Relaxed structures from a DFT study of these cases:
- a Si vacancy with added 3 H near the interface of amorphous SiO2 on amorphous InGaZnO4
- a Si vacancy near the interface of amorphous SiO2 on amorphous InGaZnO4

They can include metastable forms and reference structures, such as a clean host or a free molecule. Learned potentials proposed many of the starting structures, and made any amorphous part.

A periodic cell (Ga20H3In20O150Si34Zn20, net moment 1 μB), relaxed in r2SCAN:
247
Lattice="11 0 0 0 11 0 0 0 26.3236" pbc="T T T"
O 4.775 10.302 0.038
Si 9.323 10.086 0.093
O 7.631 9.967 0.169
O 9.764 0.556 0.44
O 6.737 1.895 0.423
O 1.559 7.483 0.515
Zn 8.855 2.159 0.632
O 4.652 3.745 0.571
Zn 0.45 5.791 0.597
Ga 6.296 0.157 0.737
O 2.176 2.517 0.735
O 2.129 10.441 0.818
In 5.409 5.797 0.916
O 9.542 6.037 0.985
O 6.635 7.479 1.149
O 10.011 9.038 1.155
In 8.628 7.585 1.891
Ga 0.94 8.724 1.904
Zn 3.011 3.888 1.991
In 1.921 1.012 2.208
O 9.056 3.253 2.201
O 1.074 4.744 2.202
O 6.074 10.778 2.499
O 4.328 5.409 2.681
Zn 4.649 9.374 2.732
O 2.743 8.46 2.836
Ga 10.705 3.624 2.878
O 10.981 7.482 3.079
O 0.756 10.245 3.144
O 6.017 2.847 3.174
O 0.456 2.016 3.316
O 3.535 10.936 3.342
O 3.153 2.543 3.454
Zn 7.876 2.499 3.496
O 8.174 8.549 3.674
Ga 5.581 4.519 3.795
Zn 3.691 6.994 3.756
O 7.042 5.635 3.927
Zn 0.821 5.92 3.921
Zn 7.433 10.297 3.873
In 5.06 1.209 4.027
O 8.572 0.838 4.242
Ga 2.269 9.843 4.157
O 5.161 8.219 4.288
O 10.39 4.534 4.519
In 10.66 0.627 4.667
In 9.98 8.192 4.779
O 2.446 6.139 4.94
Zn 6.86 7.408 4.897
Ga 2.588 2.216 5.189
O 6.194 10.89 5.292
O 1.766 0.572 5.408
In 8.426 4.939 5.394
O 4.797 4.587 5.46
O 7.311 3.155 5.586
O 2.668 9.02 5.716
O 10.537 9.863 5.768
O 4.285 1.889 5.936
O 8.626 6.96 5.858
Zn 5.067 9.321 5.995
O 0.217 7.022 6.088
O 10.121 1.88 6.314
O 1.902 3.569 6.287
Ga 3.19 4.995 6.292
In 7.942 1.241 6.374
Zn 10.902 3.668 6.357
Ga 1.915 7.538 6.528
Ga 5.665 3.516 6.755
O 6.253 7.957 6.971
O 9.472 4.781 7.306
In 2.043 10.502 7.266
O 3.043 6.4 7.452
Ga 10.011 6.647 7.486
O 8.163 10.538 7.548
O 6.175 1.843 7.636
O 4.274 10.156 7.587
Ga 4.553 0.974 7.697
O 6.625 4.92 7.672
Zn 10.043 9.853 7.653
O 4.042 3.926 7.912
Ga 7.532 8.85 7.947
O 2.786 1.28 8.242
O 1.599 8.63 8.181
Zn 10.394 1.673 8.341
O 9.238 8.139 8.291
O 0.35 0.012 8.448
Ga 2.428 3.062 8.445
Zn 5.676 6.607 8.365
O 8.529 2.221 8.485
Ga 7.985 4.031 8.625
O 0.584 3.271 8.72
O 0.38 6.181 8.745
Ga 6.896 1.43 9.445
In 2.299 6.965 9.41
O 4.372 7.64 9.483
Ga 10.786 4.7 9.624
O 5.085 0.709 9.703
O 6.87 9.072 9.668
In 4.785 9.616 9.779
O 6.667 3.285 9.933
Zn 4.886 4.115 9.872
O 8.954 4.936 9.943
Zn 0.94 9.653 9.956
O 3.158 3.073 10.245
O 6.269 6.081 10.443
O 3.504 5.593 10.613
O 2.834 10.138 10.719
O 10.324 10.32 10.82
O 7.711 0.665 10.939
In 3.125 1.147 10.923
In 8.418 9.512 10.993
O 1.379 8.014 11.085
Ga 7.928 5.886 11.233
O 0.579 5.005 11.259
Ga 4.788 6.779 11.318
O 9.77 2.551 11.368
Zn 2.387 4.299 11.534
Ga 10.554 0.913 11.748
O 8.931 7.357 11.663
In 7.752 2.709 11.818
O 1.254 1.63 11.917
O 4.738 8.559 12.006
O 5.707 2.586 12.314
In 0.074 6.947 12.307
Zn 10.673 3.81 12.543
O 7.604 4.695 12.614
In 2.646 8.954 12.706
O 3.602 1.163 13.008
O 7.622 9.442 12.957
O 4.582 5.776 13.14
O 9.886 0.118 13.342
O 2.187 6.898 13.41
Si 5.101 1.608 13.484
O 2.464 4.191 13.46
Ga 5.684 9.276 13.521
O 5.927 0.193 13.581
O 10.372 5.447 13.564
O 10.347 8.461 13.615
Zn 7.896 0.269 13.662
O 1.325 10.232 13.712
In 5.946 4.312 13.883
Si 3.097 5.65 13.919
Zn 8.395 7.911 13.872
In 1.892 2.015 13.959
O 8.202 2.159 13.998
O 10.865 2.68 14.117
Si 10.786 9.944 14.08
O 6.488 7.86 14.392
O 3.983 9.309 14.466
O 5.095 2.597 14.74
Si 9.474 2.587 14.94
Si 9.827 5.539 15.088
O 8.785 6.719 15.249
O 9.12 4.091 15.475
O 3.436 5.627 15.511
O 10.316 10.088 15.642
O 6.642 4.827 15.815
O 2.122 2.058 15.94
H 7.576 4.518 15.871
H 6.534 7.602 15.925
Si 3.977 9.727 16.048
O 0.1 5.628 16.083
O 9.675 1.601 16.203
H 6.628 5.758 16.189
O 5.328 10.6 16.248
O 7.854 10.796 16.427
O 2.675 10.55 16.503
Si 9.459 0.048 16.612
O 6.448 7.186 16.837
Si 3.515 5.09 17.047
O 4.126 8.466 17.032
Si 2.428 1.044 17.124
O 4.366 3.744 17.094
Si 6.469 0.196 17.206
O 6.271 1.795 17.364
Si 0.528 5.47 17.612
O 2.031 4.871 17.657
Si 5.16 7.479 17.781
Si 4.93 2.519 17.948
O 3.748 1.417 18.012
O 4.322 6.122 18.007
O 9.89 10.781 18.137
O 1.205 1.013 18.182
O 0.525 6.958 18.262
O 10.517 4.527 18.469
O 6.442 10.549 18.691
Si 10.876 0.723 19.022
O 5.736 8.074 19.192
O 10.009 2.061 19.312
O 5.343 3.056 19.427
O 2.566 8.081 19.563
Si 1.121 7.356 19.694
Si 10.301 3.576 19.76
Si 5.845 9.578 19.83
O 4.315 9.93 20.255
O 0.266 0.013 20.41
O 3.112 3.994 20.436
O 0.136 8.38 20.467
O 1.323 6.018 20.567
O 0.636 3.51 20.66
Si 4.693 3.83 20.671
O 9.096 4.127 20.719
Si 3.31 8.802 20.815
O 5.267 5.338 20.851
Si 1.759 4.562 21.084
O 6.684 9.725 21.201
Si 0.59 9.709 21.291
O 4.055 7.647 21.693
O 2.164 9.56 21.668
O 4.951 3 22.035
Si 5.012 6.393 22.049
Si 8.813 3.95 22.302
O 6.479 6.937 22.412
O 7.534 3.007 22.547
O 1.907 4.697 22.683
O 10.814 9.809 22.683
Si 6.729 10.328 22.728
O 6.056 0.8 22.824
O 8.903 8.012 22.85
Si 6.097 2.396 22.993
O 10.155 3.408 23.02
O 8.312 10.575 23.034
O 8.523 5.386 23.067
Si 7.841 6.871 23.235
O 4.359 5.563 23.309
Si 9.425 9.466 23.385
O 6.081 9.337 23.807
Si 2.911 5.061 23.883
O 5.769 2.83 24.524
Si 10.576 3.428 24.591
O 2.354 6.357 24.701
O 0.75 2.346 24.831
O 2.972 3.708 24.791
O 7.562 6.929 24.841
O 9.694 9.452 24.97
O 3.006 0.93 25.131
O 2.84 9.09 25.076
O 10.913 4.922 25.179
O 9.146 3.159 25.348
Si 2.26 2.376 25.439
In 8.708 5.262 25.625
In 6.174 8.463 25.632
Si 2.753 7.574 25.698
Si 3.168 10.479 25.896
Si 5.952 3.197 26.09
O 4.307 7.27 26.17
O 6.875 4.545 26.288

A periodic cell (Ga20H3In20O150Si34Zn20, charge +1), relaxed in r2SCAN:
247
Lattice="11 0 0 0 11 0 0 0 26.3236" pbc="T T T"
O 6.886 4.549 0.026
Si 9.321 10.097 0.108
O 4.739 10.294 0.102
O 7.627 9.973 0.181
O 6.716 1.898 0.417
O 9.758 0.563 0.481
O 1.556 7.479 0.528
Zn 8.836 2.164 0.612
O 4.641 3.763 0.581
Zn 0.451 5.792 0.582
Ga 6.284 0.16 0.733
O 2.164 2.506 0.741
O 2.084 10.417 0.83
In 5.409 5.811 0.927
O 9.545 6.035 0.999
O 6.627 7.5 1.171
O 10.009 9.047 1.173
In 8.625 7.59 1.883
Ga 0.936 8.746 1.882
Zn 3.025 3.879 1.971
In 1.914 1.01 2.207
O 9.072 3.239 2.199
O 1.083 4.74 2.196
O 6.08 10.793 2.507
O 4.33 5.416 2.694
Zn 4.648 9.378 2.69
O 2.755 8.462 2.831
Ga 10.716 3.62 2.872
O 0.002 7.497 3.087
O 6.031 2.85 3.186
O 0.755 10.25 3.163
O 3.534 10.938 3.341
O 0.488 2.033 3.361
O 3.175 2.547 3.455
Zn 7.886 2.491 3.478
O 8.178 8.543 3.683
Ga 5.579 4.52 3.794
Zn 3.701 7.001 3.752
O 7.04 5.637 3.94
Zn 0.843 5.921 3.872
Zn 7.442 10.294 3.853
In 5.061 1.21 4.015
Ga 2.28 9.827 4.144
O 8.583 0.837 4.244
O 5.166 8.237 4.286
O 10.395 4.538 4.516
In 10.668 0.613 4.663
In 9.986 8.181 4.778
O 2.441 6.148 4.944
Zn 6.863 7.412 4.888
Ga 2.583 2.211 5.176
O 6.22 10.903 5.297
O 1.763 0.571 5.427
In 8.431 4.936 5.384
O 4.794 4.58 5.462
O 7.319 3.15 5.607
O 2.656 9.018 5.718
O 10.496 9.864 5.78
O 4.282 1.878 5.939
O 8.629 6.955 5.876
Zn 5.084 9.325 5.981
O 0.21 7.031 6.113
O 10.12 1.869 6.326
O 1.9 3.556 6.298
Zn 10.9 3.667 6.322
Ga 3.186 4.983 6.286
In 7.922 1.211 6.352
Ga 1.923 7.516 6.494
Ga 5.668 3.503 6.744
O 6.255 7.955 6.972
O 9.472 4.767 7.308
In 2.054 10.493 7.26
O 3.046 6.395 7.444
Ga 10.001 6.643 7.493
O 6.178 1.83 7.638
O 4.286 10.144 7.58
O 8.143 10.556 7.611
Ga 4.557 0.963 7.683
O 6.61 4.906 7.685
Zn 10.028 9.853 7.654
O 4.041 3.912 7.912
Ga 7.528 8.843 7.954
O 1.599 8.637 8.194
O 2.798 1.256 8.27
Zn 10.4 1.675 8.322
Zn 5.654 6.593 8.34
O 9.236 8.141 8.316
Ga 2.433 3.045 8.447
O 0.348 0.006 8.463
O 8.543 2.213 8.503
Ga 7.989 4.021 8.606
O 0.594 3.251 8.754
O 0.365 6.171 8.765
Ga 6.914 1.398 9.425
In 2.288 6.956 9.388
O 4.367 7.619 9.477
Ga 10.777 4.683 9.63
O 5.113 0.674 9.715
O 6.873 9.038 9.684
Zn 4.895 4.108 9.839
In 4.787 9.589 9.77
O 6.67 3.249 9.93
O 8.944 4.92 9.94
Zn 0.945 9.629 9.932
O 3.177 3.053 10.251
O 6.239 6.029 10.439
O 3.45 5.579 10.574
O 2.835 10.116 10.723
O 10.34 10.302 10.808
O 7.754 0.653 10.943
In 3.151 1.125 10.915
In 8.444 9.455 10.97
O 1.354 8.017 11.074
Ga 7.909 5.871 11.215
O 0.536 4.981 11.295
Ga 4.754 6.73 11.309
O 9.801 2.546 11.382
Zn 2.371 4.275 11.515
Ga 10.577 0.898 11.735
O 8.92 7.335 11.678
In 7.766 2.714 11.782
O 1.272 1.599 11.922
O 4.74 8.521 11.996
O 5.722 2.554 12.324
In 0.095 6.926 12.325
Zn 10.635 3.826 12.591
O 7.626 4.668 12.588
In 2.667 8.942 12.707
O 3.615 1.13 13.01
O 7.652 9.432 12.951
O 4.533 5.727 13.065
O 9.898 0.097 13.319
O 2.423 4.167 13.445
O 2.159 6.88 13.372
O 5.947 0.131 13.529
Si 5.119 1.546 13.478
Ga 5.705 9.197 13.501
Zn 7.909 0.256 13.568
O 10.306 5.465 13.599
O 10.329 8.443 13.624
O 1.32 10.18 13.717
In 1.883 2.011 13.949
In 5.959 4.267 13.859
Si 3.076 5.628 13.891
Zn 8.437 7.872 13.863
O 8.194 2.114 13.967
O 10.834 2.694 14.137
Si 10.78 9.93 14.095
O 6.557 7.734 14.282
O 4.042 9.267 14.467
O 5.162 2.537 14.736
H 6.325 6.846 14.793
Si 9.425 2.584 14.955
Si 9.802 5.488 15.152
O 8.833 6.75 15.339
O 9.014 4.082 15.45
O 6.193 5.558 15.414
O 3.38 5.642 15.474
O 10.298 10.085 15.639
O 2.172 1.887 15.9
H 6.973 5.348 15.941
O 0.103 5.535 16.103
Si 4.103 9.673 16.065
O 9.654 1.59 16.2
O 5.351 10.695 16.188
O 7.858 10.768 16.479
Si 9.453 0.039 16.636
H 7.356 7.234 16.559
O 2.771 10.399 16.608
O 4.491 8.399 16.95
O 4.431 3.738 17.013
Si 3.626 5.126 17.002
Si 2.486 0.932 17.135
Si 6.47 0.199 17.231
O 6.312 1.802 17.402
O 6.957 7.326 17.431
Si 0.611 5.454 17.626
O 2.144 4.932 17.654
Si 4.952 2.533 17.937
O 4.52 6.105 17.932
Si 5.417 7.45 17.885
O 3.783 1.417 17.996
O 9.919 10.766 18.143
O 1.249 0.943 18.17
O 0.556 6.955 18.24
O 10.62 4.498 18.486
O 6.356 10.513 18.691
Si 10.916 0.701 19.024
O 10.065 2.05 19.293
O 5.326 3.105 19.408
O 5.642 8.072 19.381
O 2.565 8.08 19.582
Si 1.113 7.36 19.692
Si 10.347 3.556 19.772
Si 5.792 9.607 19.905
O 4.269 9.97 20.346
O 0.295 0.009 20.419
O 3.114 4.04 20.441
O 0.113 8.381 20.451
O 1.284 6.014 20.565
O 0.658 3.486 20.704
Si 4.692 3.86 20.671
O 9.12 4.111 20.701
O 5.279 5.36 20.87
Si 3.287 8.794 20.855
Si 1.756 4.575 21.101
O 6.667 9.808 21.245
Si 0.569 9.695 21.3
O 4.014 7.637 21.747
O 2.125 9.515 21.716
O 4.948 3.013 22.024
Si 5.002 6.403 22.074
Si 8.814 3.962 22.283
O 6.458 6.973 22.445
O 7.53 3.026 22.532
O 1.907 4.719 22.699
O 10.772 9.829 22.676
Si 6.703 10.37 22.782
O 6.036 0.84 22.901
O 8.879 8.036 22.873
Si 6.093 2.438 23.001
O 10.148 3.42 23.018
O 8.52 5.402 23.039
O 8.283 10.599 23.11
Si 7.833 6.877 23.238
O 4.369 5.552 23.335
Si 9.403 9.486 23.41
O 6.035 9.371 23.845
Si 2.919 5.049 23.898
O 5.774 2.911 24.526
Si 10.563 3.429 24.587
O 2.359 6.329 24.74
O 0.73 2.341 24.842
O 2.965 3.684 24.793
O 7.559 6.918 24.852
O 9.706 9.462 24.992
O 2.831 9.078 25.089
O 2.983 0.911 25.152
O 10.898 4.92 25.185
O 9.126 3.163 25.338
Si 2.242 2.362 25.441
In 8.704 5.264 25.633
In 6.173 8.457 25.636
Si 2.753 7.564 25.711
Si 3.144 10.463 25.914
Si 5.946 3.219 26.101
O 4.308 7.277 26.191

A periodic cell (Ga20H3In20O150Si34Zn20, charge +1), relaxed in r2SCAN:
247
Lattice="11 0 0 0 11 0 0 0 26.3236" pbc="T T T"
O 6.898 4.55 0
Si 9.339 10.099 0.106
O 4.767 10.293 0.075
O 7.645 9.974 0.183
O 6.735 1.897 0.415
O 9.779 0.563 0.487
O 1.572 7.476 0.523
Zn 8.852 2.163 0.612
O 4.662 3.757 0.575
Zn 0.465 5.788 0.586
Ga 6.299 0.159 0.735
O 2.183 2.508 0.739
O 2.115 10.422 0.828
In 5.422 5.805 0.924
O 9.558 6.031 0.994
O 6.642 7.491 1.162
O 10.026 9.04 1.162
In 8.639 7.588 1.878
Ga 0.943 8.735 1.885
Zn 3.028 3.88 1.977
In 1.918 1.009 2.205
O 9.068 3.242 2.197
O 1.083 4.736 2.2
O 6.076 10.787 2.505
O 4.329 5.412 2.687
Zn 4.65 9.375 2.709
O 2.757 8.459 2.834
Ga 10.713 3.618 2.872
O -0.001 7.491 3.085
O 6.023 2.845 3.183
O 0.756 10.245 3.156
O 0.48 2.026 3.35
O 3.534 10.934 3.349
O 3.167 2.543 3.458
Zn 7.879 2.493 3.474
O 8.177 8.543 3.672
Ga 5.573 4.515 3.795
Zn 3.698 6.993 3.755
O 7.033 5.629 3.938
Zn 0.832 5.915 3.882
Zn 7.442 10.293 3.851
In 5.058 1.208 4.024
Ga 2.276 9.828 4.147
O 8.576 0.839 4.241
O 5.163 8.229 4.299
O 10.389 4.53 4.518
In 10.661 0.614 4.659
In 9.979 8.181 4.774
O 2.436 6.142 4.943
Zn 6.864 7.408 4.885
Ga 2.574 2.208 5.18
O 6.221 10.897 5.297
O 1.75 0.567 5.427
In 8.422 4.928 5.386
O 4.784 4.573 5.461
O 7.308 3.144 5.603
O 2.639 9.017 5.719
O 10.466 9.87 5.779
O 4.27 1.872 5.941
O 8.619 6.95 5.864
Zn 5.09 9.322 5.996
O 0.202 7.028 6.103
O 10.114 1.86 6.332
O 1.889 3.554 6.3
Zn 10.889 3.663 6.332
Ga 3.178 4.98 6.289
In 7.915 1.208 6.354
Ga 1.913 7.513 6.492
Ga 5.658 3.499 6.745
O 6.254 7.961 6.996
O 9.464 4.768 7.309
In 2.036 10.49 7.264
O 3.038 6.397 7.442
Ga 9.988 6.644 7.484
O 6.163 1.825 7.631
O 4.27 10.142 7.578
O 8.115 10.567 7.643
Ga 4.538 0.962 7.693
O 6.596 4.901 7.688
Zn 10.003 9.857 7.653
O 4.027 3.909 7.914
Ga 7.517 8.845 7.996
O 1.58 8.637 8.192
O 2.773 1.256 8.265
Zn 10.383 1.674 8.335
Zn 5.644 6.588 8.344
O 9.229 8.141 8.304
Ga 2.417 3.045 8.446
O 0.323 -0.001 8.477
O 8.53 2.219 8.497
Ga 7.965 4.02 8.625
O 0.577 3.253 8.758
O 0.358 6.173 8.753
Ga 6.902 1.388 9.405
In 2.275 6.962 9.383
O 4.358 7.618 9.478
Ga 10.753 4.694 9.616
O 5.088 0.675 9.705
O 6.862 9.028 9.728
Zn 4.883 4.101 9.847
In 4.771 9.59 9.775
O 6.654 3.233 9.936
O 8.925 4.933 9.939
Zn 0.905 9.629 9.935
O 3.158 3.051 10.254
O 6.218 6.009 10.444
O 3.423 5.584 10.569
O 2.808 10.119 10.714
O 10.317 10.299 10.849
O 7.715 0.631 10.92
In 3.12 1.125 10.925
O 1.327 8.019 11.065
In 8.401 9.486 11.05
Ga 7.884 5.856 11.239
O 0.494 4.983 11.294
Ga 4.741 6.727 11.309
O 9.76 2.521 11.394
Zn 2.328 4.281 11.493
O 8.891 7.334 11.695
Ga 10.559 0.893 11.784
In 7.726 2.649 11.805
O 1.25 1.611 11.939
O 4.708 8.529 11.989
O 5.684 2.513 12.329
In 0.068 6.933 12.317
Zn 10.558 3.844 12.578
O 7.618 4.617 12.584
In 2.653 8.943 12.693
O 3.57 1.095 13.027
O 4.511 5.697 13.037
O 7.637 9.438 13.068
O 9.862 0.083 13.359
O 2.391 4.181 13.427
O 2.146 6.886 13.356
Si 5.077 1.515 13.489
Ga 5.7 9.138 13.51
O 5.909 0.104 13.565
O 10.28 5.482 13.612
O 10.311 8.423 13.652
O 1.298 10.157 13.699
Zn 7.87 0.233 13.794
In 5.93 4.232 13.853
Si 3.06 5.632 13.866
O 6.523 7.469 13.918
Zn 8.427 7.817 13.871
In 1.872 2.071 13.958
O 8.16 2.117 14.029
O 10.797 2.702 14.109
Si 10.766 9.913 14.106
O 4.059 9.201 14.5
O 5.093 2.514 14.739
H 6.345 6.799 14.68
Si 9.42 2.6 14.973
Si 9.812 5.504 15.175
O 6.254 5.476 15.422
O 3.397 5.652 15.442
O 8.823 6.748 15.399
O 9.036 4.096 15.49
O 10.319 10.079 15.664
H 7.133 5.325 15.791
O 2.072 2.127 15.935
O 0.131 5.557 16.104
Si 4.011 9.747 16.057
O 9.692 1.604 16.212
O 5.344 10.648 16.22
O 2.701 10.62 16.383
O 7.864 10.816 16.406
Si 9.468 0.055 16.631
H 7.364 7.377 16.791
O 6.529 7.857 16.779
O 4.462 3.783 17.015
Si 3.654 5.163 16.972
Si 2.429 1.079 17.082
O 4.112 8.572 17.146
Si 6.478 0.204 17.209
O 6.296 1.805 17.367
Si 0.638 5.466 17.627
O 2.186 4.991 17.659
O 4.576 6.176 17.838
Si 5.269 7.625 17.775
Si 4.953 2.553 17.916
O 3.748 1.474 17.957
O 1.218 0.972 18.145
O 9.887 10.779 18.153
O 0.545 6.959 18.261
O 10.662 4.487 18.48
O 6.434 10.554 18.689
Si 10.903 0.712 19.021
O 10.05 2.056 19.31
O 5.769 8.084 19.266
O 5.339 3.096 19.398
O 2.588 8.037 19.597
Si 1.126 7.346 19.709
Si 10.37 3.559 19.774
Si 5.857 9.605 19.866
O 4.319 9.931 20.277
O 0.308 0.009 20.404
O 3.134 4.044 20.435
O 0.145 8.385 20.468
O 1.277 5.996 20.577
O 0.684 3.464 20.701
Si 4.713 3.857 20.663
O 9.154 4.14 20.703
Si 3.326 8.789 20.837
O 5.301 5.357 20.857
Si 1.774 4.561 21.103
O 6.702 9.784 21.226
Si 0.608 9.708 21.297
O 4.071 7.648 21.731
O 2.175 9.544 21.684
O 4.972 3.01 22.015
Si 5.037 6.398 22.067
Si 8.843 3.972 22.285
O 6.499 6.957 22.432
O 7.553 3.04 22.522
O 1.932 4.705 22.699
O 10.825 9.832 22.683
Si 6.747 10.365 22.759
O 6.076 0.835 22.863
O 8.917 8.041 22.866
Si 6.121 2.433 22.988
O 10.173 3.417 23.016
O 8.557 5.408 23.052
O 8.329 10.605 23.069
Si 7.868 6.885 23.24
O 4.391 5.555 23.324
Si 9.443 9.493 23.399
O 6.091 9.368 23.83
Si 2.942 5.05 23.895
O 5.795 2.888 24.517
Si 10.587 3.428 24.586
O 2.38 6.336 24.726
O 0.756 2.342 24.836
O 2.991 3.689 24.794
O 7.588 6.931 24.85
O 9.723 9.479 24.984
O 3.007 0.915 25.146
O 2.846 9.08 25.085
O 10.921 4.919 25.183
O 9.15 3.159 25.336
Si 2.266 2.366 25.44
In 8.723 5.262 25.627
In 6.19 8.462 25.633
Si 2.769 7.565 25.707
Si 3.166 10.466 25.908
Si 5.964 3.214 26.09
O 4.324 7.276 26.184

A periodic cell (Ga20H3In20O150Si34Zn20, charge +1), relaxed in r2SCAN:
247
Lattice="11 0 0 0 11 0 0 0 26.3236" pbc="T T T"
Si 9.32 10.09 0.102
O 4.748 10.287 0.091
O 7.626 9.963 0.178
O 6.726 1.893 0.43
O 9.757 0.554 0.483
O 1.558 7.472 0.52
Zn 8.844 2.159 0.631
O 4.644 3.742 0.584
Zn 0.447 5.787 0.591
Ga 6.29 0.153 0.739
O 2.162 2.503 0.745
O 2.093 10.414 0.828
In 5.406 5.796 0.912
O 9.538 6.029 0.997
O 6.621 7.487 1.167
O 10.011 9.033 1.157
In 8.62 7.587 1.882
Ga 0.943 8.739 1.882
Zn 3.026 3.876 1.978
In 1.914 1.005 2.211
O 9.076 3.245 2.209
O 1.086 4.741 2.203
O 6.083 10.788 2.51
O 4.34 5.411 2.689
Zn 4.652 9.376 2.698
O 2.754 8.459 2.831
Ga 10.721 3.622 2.884
O 0.005 7.49 3.082
O 6.04 2.852 3.193
O 0.758 10.248 3.16
O 3.536 10.937 3.34
O 0.49 2.032 3.363
O 3.181 2.546 3.458
Zn 7.894 2.49 3.49
Zn 3.709 6.997 3.746
O 8.185 8.543 3.684
Ga 5.592 4.525 3.796
O 7.055 5.64 3.946
Zn 0.85 5.924 3.885
Zn 7.443 10.293 3.866
In 5.064 1.211 4.015
Ga 2.282 9.827 4.146
O 8.587 0.834 4.252
O 5.17 8.234 4.281
O 10.405 4.542 4.529
In 10.672 0.62 4.675
In 9.997 8.183 4.773
O 2.454 6.153 4.947
Zn 6.868 7.413 4.89
Ga 2.595 2.217 5.18
O 6.213 10.905 5.301
O 1.774 0.579 5.428
In 8.441 4.943 5.396
O 4.808 4.59 5.464
O 7.328 3.158 5.615
O 2.685 9.025 5.719
O 10.543 9.856 5.774
O 4.296 1.889 5.942
O 8.645 6.964 5.889
Zn 5.074 9.327 5.978
O 0.227 7.035 6.112
O 10.118 1.878 6.332
O 1.915 3.563 6.303
Zn 10.911 3.667 6.338
Ga 3.2 4.993 6.287
In 7.926 1.222 6.364
Ga 1.936 7.53 6.506
Ga 5.679 3.514 6.75
O 6.258 7.957 6.96
O 9.48 4.773 7.327
In 2.07 10.504 7.26
O 3.059 6.401 7.451
Ga 10.012 6.656 7.493
Zn 10.057 9.852 7.645
O 4.302 10.157 7.591
O 8.179 10.542 7.563
Ga 4.576 0.976 7.682
O 6.191 1.847 7.659
O 6.626 4.918 7.688
O 4.053 3.925 7.914
Ga 7.538 8.85 7.923
O 1.621 8.64 8.19
O 2.819 1.266 8.277
Zn 10.404 1.672 8.329
Zn 5.669 6.606 8.341
O 9.243 8.15 8.33
Ga 2.441 3.053 8.436
O 0.368 0.014 8.45
O 8.542 2.201 8.537
Ga 8.001 4.023 8.61
O 0.599 3.258 8.736
O 0.376 6.186 8.765
In 2.308 6.96 9.396
Ga 6.916 1.424 9.482
O 4.382 7.64 9.482
Ga 10.79 4.689 9.619
O 5.133 0.694 9.738
O 6.887 9.08 9.653
Zn 4.895 4.123 9.842
In 4.801 9.612 9.769
O 6.676 3.286 9.939
Zn 0.975 9.647 9.926
O 8.956 4.898 9.967
O 3.178 3.074 10.245
O 6.275 6.086 10.435
O 3.507 5.601 10.607
O 2.849 10.136 10.722
O 10.361 10.313 10.794
In 3.156 1.146 10.912
In 8.501 9.407 10.904
O 7.774 0.679 11.025
O 1.382 8.02 11.077
Ga 7.932 5.903 11.211
O 0.582 4.997 11.265
Ga 4.794 6.781 11.31
O 9.81 2.559 11.361
Zn 2.404 4.299 11.519
O 8.978 7.347 11.608
Ga 10.59 0.912 11.72
In 7.787 2.82 11.786
O 1.282 1.623 11.927
O 4.753 8.555 12.012
O 5.746 2.593 12.317
In 0.097 6.938 12.298
Zn 10.715 3.806 12.55
O 7.602 4.757 12.63
In 2.665 8.952 12.693
O 7.661 9.437 12.878
O 3.627 1.163 13.005
O 4.575 5.782 13.139
O 9.892 0.116 13.297
Zn 7.903 0.326 13.312
O 2.454 4.199 13.449
O 2.174 6.9 13.4
O 5.957 0.184 13.545
Si 5.129 1.608 13.475
Ga 5.686 9.28 13.53
O 10.368 5.449 13.559
O 10.286 8.446 13.61
O 1.29 10.164 13.694
O 8.209 2.152 13.924
In 5.938 4.323 13.887
Si 3.091 5.657 13.918
Zn 8.391 7.966 13.895
In 1.927 2.053 13.96
O 10.865 2.679 14.11
Si 10.75 9.936 14.075
O 6.561 7.913 14.39
O 3.99 9.317 14.462
O 5.109 2.594 14.732
Si 9.456 2.566 14.91
Si 9.822 5.513 15.083
O 8.793 6.726 15.229
O 9.087 4.077 15.433
O 3.42 5.631 15.506
O 10.259 10.074 15.617
O 6.614 4.857 15.815
O 2.122 2.094 15.935
H 7.534 4.528 15.902
H 6.527 7.643 15.907
Si 3.967 9.751 16.048
O 0.068 5.606 16.097
O 9.639 1.583 16.169
H 6.591 5.79 16.193
O 5.318 10.619 16.244
O 2.659 10.583 16.468
O 7.832 10.769 16.499
Si 9.426 0.037 16.616
O 6.416 7.209 16.81
Si 3.503 5.096 17.048
O 4.099 8.488 17.03
Si 2.423 1.071 17.118
O 4.361 3.754 17.087
Si 6.446 0.209 17.23
O 6.264 1.812 17.36
O 2.019 4.871 17.649
Si 0.512 5.456 17.63
Si 5.136 7.501 17.779
O 3.746 1.427 18.002
Si 4.925 2.533 17.952
O 4.31 6.136 17.995
O 9.92 10.772 18.119
O 1.199 1.051 18.166
O 0.5 6.946 18.269
O 10.506 4.503 18.475
O 6.372 10.586 18.721
Si 10.883 0.723 19.017
O 5.724 8.091 19.18
O 9.994 2.044 19.318
O 5.33 3.07 19.429
O 2.539 8.052 19.584
Si 1.085 7.344 19.709
Si 10.291 3.556 19.773
Si 5.806 9.586 19.849
O 4.273 9.911 20.274
O 0.297 0.005 20.391
O 3.103 4.024 20.432
O 0.102 8.378 20.47
O 1.266 6.001 20.581
O 0.632 3.485 20.663
Si 4.681 3.839 20.678
O 9.088 4.116 20.727
Si 3.279 8.775 20.839
O 5.274 5.339 20.865
Si 1.74 4.554 21.092
O 6.648 9.721 21.218
Si 0.57 9.704 21.292
O 4.039 7.627 21.71
O 2.133 9.523 21.698
O 4.928 3.002 22.038
Si 5.006 6.383 22.07
Si 8.799 3.946 22.31
O 6.466 6.941 22.442
O 7.513 3.011 22.556
O 1.898 4.681 22.691
O 10.776 9.839 22.669
Si 6.694 10.33 22.743
O 6.027 0.804 22.828
O 8.891 8.017 22.867
Si 6.075 2.399 22.996
O 10.141 3.4 23.025
O 8.517 5.385 23.076
O 8.275 10.575 23.056
Si 7.837 6.869 23.249
O 4.353 5.543 23.323
Si 9.403 9.479 23.392
O 6.037 9.35 23.828
Si 2.902 5.041 23.89
O 5.748 2.829 24.532
Si 10.564 3.416 24.595
O 2.346 6.337 24.71
O 0.734 2.33 24.841
O 2.959 3.689 24.802
O 7.563 6.928 24.859
O 9.694 9.474 24.975
O 2.833 9.077 25.084
O 2.99 0.911 25.153
O 10.903 4.909 25.188
O 9.131 3.152 25.35
Si 2.244 2.359 25.446
In 8.705 5.256 25.631
In 6.167 8.456 25.636
Si 2.749 7.558 25.698
Si 3.149 10.46 25.913
Si 5.941 3.194 26.094
O 4.304 7.26 26.17
O 6.868 4.54 26.295
